Simulation summary

## molybdenum disilicide (I4/mmm), stoichiometric compound
RPBE + transition-state theory with r²SCAN vibrations results
remark: the same calculation in r2SCAN missed its lab check on diffusion in compounds; may not be converged with the cell's size; a lower path may exist
local Arrhenius slope −kB ∂ln D/∂(1/T) at 300 °C for net-transport, non-tracer D of whole formula units within the basal plane: 6.32 eV
lg(D⊥c/(cm²/s)) for net, non-tracer transport of complete formula units, T = 100 °C: -83.7
lg(D⊥c/(cm²/s)) for net, non-tracer transport of complete formula units, T = 300 °C: -53.9
lg(D⊥c/(cm²/s)) for net, non-tracer transport of complete formula units, T = 400 °C: -45.7